We ran r²SCAN+rVV10 on one HCl molecule in OH-containing amorphous SiO2 (OH/Si molar ratio 1/6, cell composition Si36O75H6) (most favorable site in one cell, center to nearest glass atom 2.79 Å before insertion, shortest contact after insertion 1.69 Å for H–O, no thermal motion) (remark: the glass is a bond-switching model) and found that its highest harmonic vibrational wavenumber of the guest in the rigid glass is 2400 1/cm, its harmonic vibrational frequency of the guest's 2nd highest mode with the glass atoms frozen is 660 1/cm, its guest harm. vib. freq. (3rd highest, glass fixed) is 520 1/cm, its ω_harm of the guest (4th highest mode, fixed host) is 150 1/cm, its ω_harm of the guest (5th highest mode, fixed host) is 90 1/cm and its ω_harm of the guest (6th highest mode, fixed host) is 70 1/cm.
When one CH4 molecule in low-density amorphous SiO2 network (most favorable site in one cell, center to nearest glass atom 3.25 Å before insertion, shortest contact after insertion 2.67 Å for H–O, no thermal motion) is calculated with r²SCAN+rVV10 (remark: the glass is a bond-switching model), the ω_harm of the guest (7th highest mode, fixed host) is 1320 1/cm, the ω_harm of the guest (8th highest mode, fixed host) is 1320 1/cm, the ω_harm of the guest (9th highest mode, fixed host) is 1310 1/cm, the ω_harm of the guest (10th highest mode, fixed host) is 190 1/cm, the ω_harm of the guest (11th highest mode, fixed host) is 130 1/cm and the ω_harm of the guest (12th highest mode, fixed host) is 100 1/cm.
We ran r²SCAN+rVV10 on one Xe atom in organosilicate glass (SiCOH) with one methyl group to three Si (modelled as Si30C10O55H30) (at one cell's lowest site, centred 2.72 Å from the nearest atom of the undisturbed glass, closest contact Xe to H 3.14 Å, at rest) (remark: the glass is a bond-switching model) and found that its highest harmonic vibrational wavenumber of the guest in the rigid glass is 50 1/cm, its harmonic vibrational frequency of the guest's 2nd highest mode with the glass atoms frozen is 50 1/cm and its guest harm. vib. freq. (3rd highest, glass fixed) is 20 1/cm.
When one H2O molecule in OSG (SiCOH) with one methyl group per Si atom (modeled as Si22C22O33H66) (most favorable site in one cell, center to nearest glass atom 2.29 Å before insertion, shortest contact after insertion 2.09 Å for H–O, no thermal motion) is calculated with r²SCAN+rVV10 (remark: the glass is a bond-switching model), the highest harmonic vibrational wavenumber of the guest in the rigid glass is 3830 1/cm, the harmonic vibrational frequency of the guest's 2nd highest mode with the glass atoms frozen is 3690 1/cm, the guest harm. vib. freq. (3rd highest, glass fixed) is 1610 1/cm, the ω_harm of the guest (4th highest mode, fixed host) is 500 1/cm, the ω_harm of the guest (5th highest mode, fixed host) is 270 1/cm and the ω_harm of the guest (6th highest mode, fixed host) is 260 1/cm.
We ran r²SCAN+rVV10 on one Ne atom in hydrogenated amorphous silicon carbide (SiC:H) with 42% H (modelled as Si40C44H60) (at one cell's bottleneck, centred 1.37 Å from the nearest atom of the undisturbed glass, closest contact Ne to H 2.03 Å, at the transition state) (remark: the glass is a bond-switching model) and found that its highest harmonic vibrational wavenumber of the guest in the rigid glass is 230 1/cm and its harmonic vibrational frequency of the guest's 2nd highest mode with the glass atoms frozen is 150 1/cm.
We ran r²SCAN+rVV10 on one Ar atom in hydrogenated amorphous SiCN with 39 atomic percent hydrogen (simulated as Si36N22C28H54) (most favorable site in one cell, center to nearest glass atom 2.94 Å before insertion, shortest contact after insertion 2.95 Å for Ar–H, no thermal motion) (remark: the glass is a bond-switching model) and found that its highest harmonic vibrational wavenumber of the guest in the rigid glass is 50 1/cm and its harmonic vibrational frequency of the guest's 2nd highest mode with the glass atoms frozen is 40 1/cm.
When one Kr atom in methylated silica glass (SiCOH) with three Si atoms for every two methyl groups (simulation cell Si27C18O45H54) (saddle-point configuration at one amorphous cell's bottleneck, nearest atom 1.93 Å from the bottleneck center in the gas-free matrix, minimum penetrant–matrix distance Kr–H 2.76 Å) is calculated with r²SCAN+rVV10 (remark: the glass is a bond-switching model), the highest harmonic vibrational wavenumber of the guest in the rigid glass is 80 1/cm and the harmonic vibrational frequency of the guest's 2nd highest mode with the glass atoms frozen is 70 1/cm.